Simulation summary

B1 rubidium chloride | r2SCAN+rVV10 | pressure derivative of the band gap: 178 meV/GPa | calculated hydrostatic deformation potential of the gap (dE_g/dlnV): -3.31 eV | calculated volume deformation potential of the minimum direct band gap: -3.31 eV | bulk modulus (K): 18.6 GPa; vs measured: pressure slope of the gap 160 meV/GPa (NaCl structure, from exciton energy shift), bulk modulus 16.16 GPa (rock salt, 300 K, adiabatic, from single-crystal elastic constants, ultrasonic pulse)